We ran r²SCAN on tetragonal CuRh₂Ti in P4/mmm and found that its bulk modulus K is 216 GPa.
We ran r²SCAN on the (2 1̄ 2) surface of triclinic Al₂Fe₃Mn₄ in P1̄ and found that its work function is 4.4 eV.
When tetragonal Ge₂LaTa₂ in I4/mmm (face: (1 1 2)) is calculated with r2SCAN+rVV10, the γ_(112) for the most stable termination is 1.41 J/m^2.
We ran RPBE on the (101̄0) surface of hexagonal InSc₂Se in P6₃/mmc (remark: on (10−10), N next to Sc, H to In and Sc) and found that its dissociative chemisorption energy of NH₃ with fragments on neighbouring sites at the RPBE level is -0.95 eV.
When the (1 3 1) surface of orthorhombic BaPdSb₂ in Cmcm is calculated with RPBE, the energy of hydrogen adsorption with the revised Perdew–Burke–Ernzerhof (RPBE) functional is 0.30 eV, the energy of sulfur adsorption with the revised Perdew–Burke–Ernzerhof (RPBE) functional is -0.751 eV and the DFT-RPBE ΔΔE_ads(H − S) is 1.05 eV.
When triclinic Ba₃NbO₆ in P1 is calculated with r²SCAN, the crystallographic density D_x is 5.70 g cm⁻³, the formation energy ΔE_cp relative to the most competing phases is 93 meV atom⁻¹ and the atomization energy per atom is 5.82 eV per atom.
When the (2 1 1) surface of cubic GePtZn in F4̄3m is calculated with r²SCAN, the surface formation energy is 1.1 J/m^2.
When the (0 0 1) surface of monoclinic GeS₃ in P2₁/m is calculated with band alignment in G0W0 (on r2SCAN's bands), the G0W0 ionization potential is 5.70 eV, the EA (G0W0) is 4.23 eV, the E_CBM − E(H⁺/H₂) at pH 7 (G0W0, vacuum energy scale) is -0.21 eV, the E(O2/H2O) − E_VBM (G0W0, pH 7) is 0.45 eV and the lower of the G0W0 driving forces for HER and OER on the most stable facet at pH 7 is -0.21 eV.
We ran r2SCANh on half-Heusler NiSnZr and found that its magnetic moment is 0.0 Bohr magnetons per atom.
We ran r²SCAN on triclinic AgCa₇F₄₈Nb₈ in P1̄ and found that its crystallographic density D_x is 2.82 g cm⁻³, its formation energy ΔE_cp relative to the most competing phases is 51 meV atom⁻¹, its atomization energy per atom is 5.26 eV per atom and its DOS at the Fermi level is 0.33 per eV per atom.
When tetragonal La₂Ni₄Si₃Zn in P4̄m2 is calculated with r²SCAN, the elongation of the Wulff shape is 1, the Wulff shape flatness is 1.05, the relative area of the most exposed facet family in the Wulff construction is 43.7 %, the area-weighted mean surface energy from the Wulff construction is 1.33 J/m^2, the 5 nm particle formation energy is -0.509 eV per atom and the Wulff crystal sphericity is 0.95.
When Sr5Au2Bi5 in C2/m is calculated with r2SCAN+rVV10, the elongation of the Wulff shape is 1.03, the Wulff shape flatness is 1.1, the relative area of the most exposed facet family in the Wulff construction is 27 %, the area-weighted mean surface energy from the Wulff construction is 0.579 J/m^2, the 5 nm particle formation energy is -0.741 eV per atom and the Wulff crystal sphericity is 0.93.
We ran r²SCAN on tetragonal AlCoNi₆ in P4/mmm and found that its cell volume per atom is 11 A^3/atom.
We ran PBEsol on the (10-10) surface of Ti3C2As in P63/mmc and found that its surface formation energy is 2.0 J/m^2.
When LaMn2Si2 in I4/mmm is calculated with r²SCAN, the ΔE for the lowest-energy site swap of two unlike atoms is 2.30 eV.
We ran r²SCAN on orthorhombic CTa₂ in Pbcn and found that its magnetic moment is 0.0 Bohr magnetons per atom.
We ran r²SCAN on monoclinic Ge₁₅MoO₅₆Sc₁₆ in C2/m and found that its cell volume per atom is 10 A^3/atom.
When YbMn2Sb2 in P-3m1 is calculated with r²SCAN, the crystallographic density D_x is 6.83 g cm⁻³, the formation energy ΔE_cp relative to the most competing phases is -63 meV atom⁻¹, the atomization energy per atom is 3.34 eV per atom and the DOS at the Fermi level is 0.13 per eV per atom.
We ran r²SCAN on orthorhombic CRu₂SiTh in Cmcm (NM calculation) and found that its crystallographic density D_x is 9.97 g cm⁻³, its atomization energy per atom is 6.84 eV per atom and its DOS at the Fermi level is 0.367 per eV per atom.
We ran r2SCAN+rVV10 on PbTiO4 in P4/n and found that its bulk modulus K is 86 GPa.
When a zinc interstitial defect (Znᵢ) in tetragonal Cu₈Si in I4/mmm is calculated with r²SCAN (remark: with one Cu atom pushed out of its site), the insertion voltage for a single Zn atom is -1.09 V and the change in cell volume induced by one extra zinc atom is 22.4 Å3.
When orthorhombic Cr₁₁Si₂₄W in F222 is calculated with r²SCAN, the G is 174 GPa and the E-modulus is 412 GPa.
We ran PBEsol on orthorhombic B₄O₇Sn in Pmn2₁ and found that its E_f is -2.3 eV per atom.
When the (1 0 0) surface of orthorhombic Cd₂GeP₄ in Pnma is calculated with r²SCAN, the surface formation energy is 0.6 J/m^2.